Computed values

Task: estimate the r2SCAN result for AcBr$_{2}$I (space group Cmcm).
Answer: wavenumber of the lowest-lying optical phonon at the Brillouin zone centre (negative if imaginary) 40.20 cm^-1

Task: estimate the LDA result for Ag$_{2}$CaGeS$_{4}$ (space group I222).
Answer: wavenumber of the lowest-lying optical phonon at the Brillouin zone centre (negative if imaginary) 47.30 cm^-1

Task: estimate the rev-vdW-DF2 result for La$_{2}$YLuPSbBi$_{2}$ (space group Pm).
Answer: calculated energy gap 0.00 eV

Q: What does SCAN give for PdCaSi (space group P4/nmm)?
A: The heat of formation is -0.75 eV atom⁻¹.

Q: What does PBEsol give for Ti4Pt4SnSi3 (space group P-43m)?
A: The harmonic mean of the directional hole effective masses is 0.728 m_0, the Hill-averaged shear modulus G$_{H}$ is 70.86 GPa, the Young's modulus (Voigt–Reuss–Hill average) is 187.0 GPa, the frequency of the highest optical mode at Γ in the computed cell is 354.4 cm^-1, the mixing energy relative to TiPtSn and TiPtSi in the F$\bar{4}$3m structure is 19.61 meV/atom and the Poisson's ratio (Voigt–Reuss–Hill average) is 0.319.

Q: What does r2SCAN give for VNi2Si2 (space group I4/mmm) (on the lattice of TaNi2Si2) (remark: without LO-TO splitting)?
A: The highest phonon wavenumber at q = 0 (without LO–TO splitting) is 567 cm^-1.

Task: estimate the LC-ωPBE result for InHg$_{2}$AgSe$_{4}$ (space group I$\bar{4}$2m).
Answer: atomic volume 27.4 Å3/atom

Q: What does vdW-DF-cx give for sodium tetraiodoaluminate (NaAlI$_{4}$) (space group I$\bar{4}$) (remark: doubtful)?
A: The harmonic mean of the directional hole effective masses is 2.190 m_0.